bixbyite In₂O₃, Hf_In–Zn_In center, charge +1, spin 1/2, on the In site with 6 O at a mean 2.19 Å and the In site with 6 O at a mean 2.19 Å, about C1 symmetry, nucleus: In with 6 O at 2.12 to 2.34 Å, 4.77 Å from the atom with the most spin
functional: r2SCAN on HSE06 geometries
remark: a lower, rearranged state exists
¹¹⁵In nuclear quadrupole coupling constant: -113 MHz
atomic spin population (Voronoi partitioning): -0.002 electrons

InGaZnO₄ (P2/m), N_O–N_O center, Ga and Zn ordered in rows, charge +1, spin 1/2, on the O site with 2 Ga and 2 Zn at a mean 1.99 Å and the O site with 2 Ga and 2 Zn at a mean 1.99 Å, about C2h symmetry, nucleus: In with 6 O at 2.17 to 2.22 Å, 5.34 Å from the atom with the most spin, mean of 4 alike
functional: r2SCAN on HSE06 geometries
¹¹⁵In nuclear quadrupole coupling constant: 128 MHz
atomic spin population (Voronoi partitioning): 0.000 electrons